[MACE-MPA-0 (machine-learned potential)] HfCoCu4 (F-43m) (remark: without LO-TO splitting): highest Γ-point phonon frequency = 320 cm^-1
[DFT-LDA] filled β-cristobalite-type CsTaN2 (remark: without LO-TO splitting): highest Γ-point phonon frequency = 1146 cm^-1
[r²SCAN] UBi2O6 (P-3m1), +1.5% biaxial strain in the (0001) plane (remark: without LO-TO splitting): highest Γ-point phonon frequency = 645 cm^-1
[PET-OMAD-S (machine-learned potential)] Sn2Pb3Se2Te3 (Imm2) (remark: without LO-TO splitting): highest Γ-point phonon frequency = 130 cm^-1